Computed values

PBE+D3(BJ) predicts that Ta₂W₂Se₇S in Cm, no. 8 (1 + 1 superlattice) has a crystal density of 8.954 g/cm3, an average nearest-neighbor distance of 2.529 Å, a lattice parameter a of 25.91 Å, a unit-cell edge length b of 3.335 Å, a lattice parameter c of 5.788 Å and a β (conventional cell) of 102.9 degrees.

DFT-PBE gives Ta₂NbCrP₄ in Pmn2₁, no. 31 (2 + 2 superlattice) a crystal density of 8.637 g/cm3, an average nearest-neighbor distance of 2.459 Å, a lattice parameter a of 3.288 Å, a unit-cell edge length b of 13.02 Å, a lattice parameter c of 5.665 Å and a Nb–neighbour distance averaged over the 6 closest atoms of 2.550 Å.

DFT-PBEsol predicts that ZrAlFe₄ in Pmma, no. 51 (2 + 2 superlattice) has a crystal density of 7.354 g/cm3, an average nearest-neighbor distance of 2.463 Å, a lattice parameter a of 4.821 Å, a unit-cell edge length b of 4.733 Å, a lattice parameter c of 6.760 Å and a Zr–neighbour distance averaged over the 16 closest atoms of 2.858 Å.

DFT (LDA) predicts that MoCrAlC in P6₃mc, no. 186 has a crystal density of 6.602 g/cm3, an average nearest-neighbor distance of 2.151 Å, a lattice parameter a of 2.899 Å, a lattice parameter c of 12.92 Å and a Mo–neighbour distance averaged over the 3 closest atoms of 2.091 Å.

DFT-r2SCAN predicts that La₂Br₃Cl₃ in P6̄, no. 174 (1 + 1 superlattice) has a crystal density of 4.458 g/cm3, an average nearest-neighbor distance of 3.019 Å, a lattice parameter a of 7.773 Å, a lattice parameter c of 4.440 Å, a Br–neighbour distance averaged over the 3 closest atoms of 3.112 Å and a Cl–neighbour distance averaged over the 3 closest atoms of 2.978 Å.

DFT-PBE predicts that Sn₄TeSSe₂ in P4/mmm, no. 123 (2 + 2 superlattice) (remark: doubtful: differences from other cells or methods may come from unequal k-meshes, smearings or other settings) has a crystal density of 5.819 g/cm3, an average nearest-neighbor distance of 2.970 Å, a lattice parameter a of 4.308 Å, a S–neighbour distance averaged over the 6 closest atoms of 2.996 Å and a Te–neighbour distance averaged over the 6 closest atoms of 3.097 Å.

DFT-PBE predicts that TaNbC₂ in Pmma, no. 51 has a crystal density of 11.01 g/cm3, an average nearest-neighbor distance of 2.240 Å, a lattice parameter a of 5.358 Å, a unit-cell edge length b of 3.111 Å, a lattice parameter c of 5.388 Å and a C–neighbour distance averaged over the 6 closest atoms of 2.241 Å.

DFT-PBE predicts that Fe₂CoNiB₄ in Pm, no. 6 (1 + 1 superlattice) has a crystal density of 7.170 g/cm3, an average nearest-neighbor distance of 1.960 Å, a lattice parameter a of 3.976 Å, a unit-cell edge length b of 2.984 Å, a lattice parameter c of 5.322 Å and a β (conventional cell) of 90.92 degrees.

DFT-r2SCAN predicts that Th₂P₂SeS in P4mm, no. 99 (1 + 1 superlattice) has a crystal density of 7.812 g/cm3, an average nearest-neighbor distance of 2.930 Å, a lattice parameter a of 4.030 Å, a lattice parameter c of 8.340 Å, a S–neighbour distance averaged over the 5 closest atoms of 3.018 Å and a Se–neighbour distance averaged over the 5 closest atoms of 3.021 Å.

DFT (LDA) predicts that Ag₂YInTe₄ in I4̄, no. 82 (1 + 1 superlattice) has a crystal density of 5.871 g/cm3, an average nearest-neighbor distance of 2.745 Å, a lattice parameter a of 6.356 Å, a lattice parameter c of 13.02 Å, an In–neighbour distance averaged over the 4 closest atoms of 2.770 Å and an Y–neighbour distance averaged over the 4 closest atoms of 2.904 Å.

DFT-r2SCAN gives CsKPtC₂ in P2/m, no. 10 (1 + 1 superlattice) a crystal density of 4.821 g/cm3, an average nearest-neighbor distance of 2.182 Å, a lattice parameter a of 5.203 Å, a unit-cell edge length b of 5.450 Å, a lattice parameter c of 9.501 Å and a β (conventional cell) of 90.28 degrees.

DFT-PBE gives Cu₃Ga in P6₃/mmc, no. 194 a crystal density of 8.443 g/cm3, an average nearest-neighbor distance of 2.613 Å, a lattice parameter a of 5.265 Å, a lattice parameter c of 4.265 Å and a Ga–neighbour distance averaged over the 12 closest atoms of 2.630 Å.